crystal & system & theory & remark & result \\
\hline
(2×1) Si₀.₅Ge₀.₅(100) with one hydrogen atom chemisorbed on each atom of the surface dimers & etch step (*Si)2(*SiH)Ge(OH) + H2O(g) → (*Si)(*SiH)Ge(OH)2 + *SiH (H2O breaking the Ge-Si back bond), at the Ge that starts bonded to O at 1.81, Si at 2.40, Si at 2.42 and Si at 2.46 Å, whose 2.42 Å bond breaks, 1.22 nm² cell & rev-vdW-DF2//r²SCAN+rVV10 & not checked against measurements; one random arrangement of the alloy & adsorption energy before reaction (negative if bound) -0.45 eV; reaction energy (from the separated reactants to the product) 0.30 eV \\
otherwise H-passivated Ge(001)-2×1 surface & reaction GeH4(g) → GeH3* + H* (dissociative adsorption; GeH3 goes to the Ge atom and H to the Sn atom) at the two atoms of one dimer (bare Ge and bare Sn), 2.56 nm² cell & HSE06-D3(BJ)//r²SCAN+rVV10 & not checked against measurements & adsorption energy before reaction (negative if bound) -0.49 eV; reaction energy (from the separated reactants to the product, at the best site found) -1.66 eV \\
hydroxylated m-HfO₂(1̄11) (2.3 terminal OH nm⁻², 2.3 bridging OH nm⁻²) & reaction O-Hf(NEtMe)3* + O3 → O-Hf(NEtMe)2(NMeCHMe-OOOH)* (oxidant's insertion; following O-H* + Hf(NEtMe)4 → O-Hf(NEtMe)3* + HNEtMe; the grafted Hf is bonded to two O of the surface), 1.31 nm² cell & RPBE//r²SCAN+rVV10 & not checked against measurements; an electron probably moves on adsorption; its electronic state is in doubt; other bonds change too; the surface has already gained unpaired spins & adsorption energy before reaction (negative if bound) -0.60 eV \\
otherwise H-passivated Si(001)-2×1 surface & reaction H2S(g) → SH* + H* (dissociative adsorption) at the two atoms of one dimer (bare Si and bare Si), 2.36 nm² cell & RPBE//r²SCAN+rVV10 & not checked against measurements & adsorption energy before reaction (negative if bound) -0.30 eV; reaction energy (from the separated reactants to the product) -2.18 eV \\
amorphous SiO2 with 4.1 F per nm² & etch step (*O)2SiF2 + F(g) → (*O)SiF3 + *O• (F• breaking the Si-O back bond, from the Si side), at a site where one Si atom starts bonded to F at 1.56, F at 1.58, O at 1.60, O at 1.61 Å, 1.45 nm² cell & RPBE//r²SCAN+rVV10 & not checked against measurements; one patch of a glass that a learned potential made; one site of one small amorphous model; the surface is metastable, as it has a lower form & adsorption energy before reaction (negative if bound) -0.03 eV; reaction energy (from the separated reactants to the product) -0.81 eV \\
Ge(111) covered by 1 ML Cl (one per top Ge atom) & etch step (*Ge)3GeCl + HCl(g) → (*Ge)2GeCl2 + *GeH (HCl breaking the Ge-Ge back bond), 1.25 nm² cell & ωB97M-V//r²SCAN+rVV10 & not checked against measurements & adsorption energy before reaction (negative if bound) -0.15 eV; reaction energy (from the separated reactants to the product) 1.09 eV \\
β-Si₃N₄(0001) bearing 6.0 NH₂ groups and 6.0 NH groups per nm² & reaction N-SiH3* + NH3 → N-SiH2(NH2)* + H2 (co-reactant's ligand exchange; following N-H* + SiH3(NiPr2) → N-SiH3* + HNiPr2; the grafted Si is bonded to one NH of the surface), 1.50 nm² cell & r²SCAN+rVV10 & not checked against measurements & adsorption energy before reaction (negative if bound) -0.26 eV; reaction energy (from the separated reactants to the separated products) -0.51 eV; reaction energy (from the separated reactants to the adsorbed products, before desorption) -0.57 eV; desorption energy of the gaseous product 0.06 eV \\
clean Cu(111) & reaction BCl3 → BCl2* + Cl* (dissociative adsorption), 0.88 nm² cell & rev-vdW-DF2//r²SCAN+rVV10 & not checked against measurements & adsorption energy before reaction (negative if bound) -0.34 eV; reaction energy (from the separated reactants to the product) -0.52 eV; reaction energy (from the separated reactants to the product, at the best site found) -0.62 eV \\
wurtzite ZnO(0001) with a bridging hydroxyl coverage of 5.6 OH/nm² & reaction OH* + aniline → NHPh* + H2O (surface group's replacement), 1.08 nm² cell & RPBE//r²SCAN+rVV10 & not checked against measurements; a more strongly bound state lies off this path; the polar slab has an unscreened field & adsorption energy before reaction (negative if bound) -0.51 eV \\
4H-SiC(0001̄) surface covered with H atoms & reaction SiH3(g) + H* → SiH4(g) (abstraction by a radical) at a surface C atom, 0.98 nm² cell & HSE06-D3(BJ)//r²SCAN+rVV10 & not checked against measurements & adsorption energy before reaction (negative if bound) -0.26 eV; reaction energy (from the separated reactants to the separated products) 0.47 eV; reaction energy (from the separated reactants to the adsorbed products, before desorption) 0.24 eV; desorption energy of the gaseous product 0.23 eV \\
a-HfF₄ & ligand transfer F* + BCl3 → Cl* + BFCl2, which hands Cl to a top Hf atom (originally bonded to 6 F), 1.39 nm² cell & RPBE//r²SCAN+rVV10 & not checked against measurements; one site of one small amorphous model & adsorption energy before reaction (negative if bound) 0.47 eV; reaction energy (from the separated reactants to the separated products) -0.21 eV; reaction energy (from the separated reactants to the adsorbed products, before desorption) 0.41 eV; desorption energy of the gaseous product -0.61 eV \\